DFT results

Crystal & Symmetry & Functional & Remark & Result \\
\hline
EuAgScS3 & C2/m & r²SCAN & - & V_zz(Sc) 0.77 ×10²¹ V/m²; Sc quadrupolar asymmetry parameter η_Q 0.27; absolute value of the nuclear quadrupole coupling constant of scandium 4.09 MHz; highest nuclear quadrupole resonance frequency of scandium 0.870 MHz \\
NbV2Ru3 & P4/mmm & r²SCAN & metallic, and in good metals electrons carry most of the heat & B/G 2.61; v_l 6.27 km/s; shear wave velocity 3.16 km/s; mean acoustic wave velocity 3.54 km/s; Debye characteristic temperature 435 K; κ_min 1.2 W m⁻¹ K⁻¹ \\
BaHfCuAs3 & Cmcm & r²SCAN & - & bulk resistivity times mean free path along the axis where the product is largest 209 ×10⁻¹⁶ Ω m² \\
MoGaGe & P3212 & r²SCAN & - & number of 4s electrons per germanium atom in filled states 1.2; Ge 4s-band center vs. E_F (occupied states) -8.82 eV; number of 4p electrons per germanium atom in filled states 2.6; Ge 4p-band center vs. E_F (occupied states) -3.97 eV \\